Computed values

When an ordered monolayer of the carboxylic acid C8H8O2 (R-COOH → RCOO* + ½ H2, R = benzyl) on clean cobalt (0001) surface is calculated with r²SCAN+rVV10 on rev-vdW-DF2 geometries (remark: this kind of calculation missed its lab check), the most favourable monolayer density in terms of energy per molecule (of 3.17, 3.81 and 4.76) is 3.81 molecules/nm².
When an ordered monolayer of the thiol C6H5F9S (R-SH → RS* + ½ H2, R = 1H,1H,2H,2H-perfluorohexyl) on clean gold (111) surface is calculated with r²SCAN+rVV10 on rev-vdW-DF2 geometries (remark: this kind of calculation missed its lab check; without the metal adatoms that real thiolates bind; without the herringbone reconstruction), the most favourable monolayer density in terms of energy per molecule (of 2.29, 2.75 and 3.43) is 2.29 molecules/nm².
We ran rev-vdW-DF2 on an ordered monolayer of the sulfonic acid C10H5F17O3S (R-SO3H → RSO3* + H*, R = 1H,1H,2H,2H-perfluorodecyl, H* on a surface anion) on uncoated rutile-phase TiO$_{2}$(110) (remark: this kind of calculation missed its lab check; sensitive to the slab's thickness) and found that its most favourable monolayer density in terms of energy per molecule (of 2.09, 2.61 and 3.49) is 2.09 molecules/nm².
When an ordered monolayer of the alcohol C8H18O (R-OH → RO* + ½ H2, R = octyl) on clean nickel (111) surface is calculated with r²SCAN+rVV10 on rev-vdW-DF2 geometries (remark: this kind of calculation missed its lab check), the most favourable monolayer density in terms of energy per molecule (of 3.85, 4.81 and 5.5) is 3.85 molecules/nm².
When an ordered monolayer of the carboxylic acid C3H6O2 (R-COOH → RCOO* + H*, R = ethyl, H* on a surface anion) on bare wurtzite ZnO(10-10) is calculated with rev-vdW-DF2 (remark: this kind of calculation missed its lab check), the most favourable monolayer density in terms of energy per molecule (of 2.98, 3.98 and 4.47) is 2.98 molecules/nm².
We ran BEEF-vdW on rev-vdW-DF2 geometries on an ordered monolayer of the amine C18H39N (R-NH2 → RNH2*, R = octadecyl) on bare GaN(10-10) (remark: this kind of calculation missed its lab check; at one density or more, protons moved, so the layer isn't quite the equation's product) and found that its most favourable monolayer density in terms of energy per molecule (of 2.43, 3.04 and 4.06) is 3.04 molecules/nm².
When an ordered monolayer of the thiol C18H38S (R-SH → RS* + ½ H2, R = octadecyl) on clean tantalum (110) surface is calculated with r²SCAN+rVV10 on rev-vdW-DF2 geometries (remark: this kind of calculation missed its lab check), the most favourable monolayer density in terms of energy per molecule (of 3.72, 4.35 and 5.21) is 3.72 molecules/nm².
We ran rev-vdW-DF2 on an ordered monolayer of the carboxylic acid C8H8O2 (R-COOH → RCOO* + H*, R = benzyl, H* on a surface anion) on clean monoclinic WO$_{3}$(001) (remark: this kind of calculation missed its lab check; at one density or more, protons moved, so the layer isn't quite the equation's product) and found that its preferred areal density based on per-molecule energy (1.84 versus 3.69) is 3.69 molecules/nm².
When an ordered monolayer of the carboxylic acid C9H18O2 (R-COOH → RCOO* + ½ H2, R = octyl) on bare TiC(100) is calculated with rev-vdW-DF2 (remark: this kind of calculation missed its lab check), the most favourable monolayer density in terms of energy per molecule (of 3.57, 4.29 and 5.36) is 4.29 molecules/nm².
We ran optB88-vdW on rev-vdW-DF2 geometries on an ordered monolayer of the alkyne C6H10 (Ge-H* + R-C≡CH → Ge-CH=CHR*, R = butyl) on (111) face of Ge with one Ge–H bond per top-layer atom (remark: this kind of calculation missed its lab check) and found that its preferred areal density based on per-molecule energy (3.61 versus 4.81) is 4.81 molecules/nm².
When an ordered monolayer of the sulfonic acid C6H6O3S (R-SO3H → RSO3* + H*, R = phenyl, H* on a surface anion) on uncoated rutile-phase SnO$_{2}$(110) is calculated with r²SCAN+rVV10 on rev-vdW-DF2 geometries (remark: this kind of calculation missed its lab check; sensitive to the slab's thickness; at one density or more, not every molecule is bonded to the surface), the most favourable monolayer density in terms of energy per molecule (of 2.33, 3.11 and 4.66) is 2.33 molecules/nm².
We ran r²SCAN+rVV10 on rev-vdW-DF2 geometries on an ordered monolayer of the thiol C4H10S (R-SH → RS* + ½ H2, R = butyl) on bare (110)-oriented RuAl surface (remark: this kind of calculation missed its lab check; r2SCAN+rVV10's magnetism here may be an artefact) and found that its most favourable monolayer density in terms of energy per molecule (of 3.19, 3.99 and 5.32) is 3.99 molecules/nm².
We ran BEEF-vdW on rev-vdW-DF2 geometries on an ordered monolayer of the thiol C12H10S (R-SH → RS* + ½ H2, R = biphenyl-4-yl) on clean aluminum (111) surface (remark: this kind of calculation missed its lab check) and found that its most favourable monolayer density in terms of energy per molecule (of 3.63, 4.15 and 4.84) is 3.63 molecules/nm².
When an ordered monolayer of the phosphonic acid C4H11O3P (R-PO(OH)2 → RPO3H* + ½ H2, R = butyl) on clean platinum (111) surface is calculated with rev-vdW-DF2 (remark: this kind of calculation missed its lab check; at one density or more, includes a rearrangement of the surface), the most favourable monolayer density in terms of energy per molecule (of 3.75, 4.28 and 5) is 3.75 molecules/nm².
When an ordered monolayer of the amine C12H27N (R-NH2 → RNH2*, R = dodecyl) on clean rhenium (0001) surface is calculated with optB88-vdW on rev-vdW-DF2 geometries (remark: this kind of calculation missed its lab check), the most favourable monolayer density in terms of energy per molecule (of 3.81, 4.36 and 5.08) is 3.81 molecules/nm².
We ran optB88-vdW on rev-vdW-DF2 geometries on an ordered monolayer of the sulfonic acid C12H26O3S (R-SO3H → RSO3* + H*, R = dodecyl, H* on a surface anion) on bare β-Ga$_{2}$O$_{3}$(010) (remark: this kind of calculation missed its lab check) and found that its most favourable monolayer density in terms of energy per molecule (of 1.46, 2.91 and 4.37) is 1.46 molecules/nm².